vanadium molybdenum nitride (VMoN2) [P-3m1, trigonal], (10-10) surface plane, 9.7 Å thick layer | DFT-r2SCAN | density of states within about 0.2 eV of the Fermi level 0.492 states/eV per atom
Mg3Ni19PtB6 [Imm2] | DFT-PBE (remark: doubtful) | density of states within about 0.4 eV of the Fermi level 0.719 states/eV per atom
niobium arsenide [I41md, tetragonal], (100) surface plane, 8.6 Å thick layer | DFT-PBEsol | surface energy 2.59 J/m2
θ-tantalum nitride [P-6m2, hexagonal], zirconium-on-tantalum substitution, 1/18 substitution | DFT-PBE (remark: doubtful) | density of states within about 0.4 eV of the Fermi level 0.141 states/eV per atom
Ti2NCl [P-3m1], (10-10) surface, 5.3 Å film | DFT-PBEsol | mean distance to the nearest neighbour 2.212 Å | distance between the film's outermost nuclei 4.704 Å | shortest distance between two atoms 2.058 Å
NbTiCN [R3m, rhombohedral], (11-20) surface plane, 7.6 Å thick layer | DFT-PBEsol | mean distance to the nearest neighbour 2.061 Å | distance between the film's outermost nuclei 6.171 Å | shortest distance between two atoms 1.972 Å
Li2IrReO6 [R-3], Zn substituting for Li, 25% Zn | DFT-PBE | theoretical widest gap near the Fermi level 0.267 eV | theoretical gap between filled and empty levels 0.000 eV
CsRbCu2O4 [Amm2], (010) surface, 10.2 Å film | SevenNet-0 (machine-learned potential) | surface energy 0.17 J/m2